DFT results

formula  method  remark  result
tetragonal Fe2B(101)/orthorhombic MgSiN2(100) Schottky contact  r2SCAN+rVV10 with HSE06 band edges  this method failed a lab check: a barrier's change between two metals on one substrate  electron barrier 2.98 eV; hole barrier 2.61 eV
α-Al(100)/cubic RbCl(100) Schottky contact  r2SCAN+rVV10 with HSE06 band edges  this method failed a lab check: a barrier's change between two metals on one substrate  electron barrier 2.60 eV; hole barrier 3.69 eV
fcc Au(100)/cubic KHgF3(100) Schottky contact  r2SCAN+rVV10 with HSE06 band edges  this method failed a lab check: a barrier's change between two metals on one substrate  electron barrier 0.934 eV; hole barrier 1.23 eV
δ-Ni2Si(100)/chalcopyrite CuAlTe2(110) Schottky contact  r2SCAN+rVV10 with HSE06 band edges  this method failed a lab check: a barrier's change between two metals on one substrate  electron barrier 1.36 eV; hole barrier 0.752 eV
single-layer WS2 supported on Ru(10-10)  r2SCAN+rVV10 with HSE06 band edges  this method failed a lab check: a barrier's change between two contacts, against spectra  electron barrier 0.901 eV; hole barrier 1.17 eV
Ni(111)/rock salt-structured LiF(001)  r2SCAN+rVV10 with HSE06 band edges  -  electron barrier 6.44 eV
Pm-3m PdCu3(100) on R-3m NaYS2(10-14)  r2SCAN+rVV10 with HSE06 band edges  this method failed a lab check: a barrier's change between two metals on one substrate  electron barrier 0.827 eV; hole barrier 2.35 eV
Sc on Ge(111)  r2SCAN with HSE06 band edges  -  electron barrier 0.319 eV; hole barrier 0.334 eV
single-layer WSSe (S side down) supported on Ti(10-11)  r2SCAN+rVV10 with HSE06 band edges  the sheet didn't stay whole; this method failed a lab check: a barrier's change between two contacts, against spectra  electron barrier 0.987 eV; hole barrier 0.943 eV
α-Ti3AlC2(0001)/rhombohedral Ba2NF(0001) Schottky contact  r2SCAN+rVV10 with HSE06 band edges  this method failed a lab check: a barrier's change between two metals on one substrate  electron barrier 0.602 eV; hole barrier 1.24 eV
orthorhombic MoP2(010)/monoclinic GaTe(20-1) Schottky contact  r2SCAN+rVV10 with HSE06 band edges  this method failed a lab check: a barrier's change between two metals on one substrate  electron barrier 1.01 eV; hole barrier 0.644 eV
fcc Cu(100)/monoclinic Sb2AsS2(20-1) Schottky contact  r2SCAN+rVV10 with HSE06 band edges  this method failed a lab check: a barrier's change between two metals on one substrate  electron barrier 0.401 eV; hole barrier 0.205 eV
Fm-3m ZrC(100) on Pn-3m Ag2O(100)  r2SCAN+rVV10 with HSE06 band edges  this method failed a lab check: a barrier's change between two metals on one substrate  electron barrier -0.115 eV; hole barrier 1.14 eV
Ag(111)/GeO2(0001) (quartz type)  r2SCAN+rVV10 with HSE06 band edges  -  electron barrier 0.370 eV
single-layer Sb2Te3 supported on Pb(111)  r2SCAN+rVV10 with HSE06 band edges  this method failed a lab check: a barrier's change between two contacts, against spectra  electron barrier -0.241 eV; hole barrier 0.975 eV
Pm-3m YMg(100) on P-4m2 AlInAs2(001) [zincblende (100)]  r2SCAN+rVV10 with HSE06 band edges  this method failed a lab check: a barrier's change between two metals on one substrate  electron barrier 0.586 eV; hole barrier 0.812 eV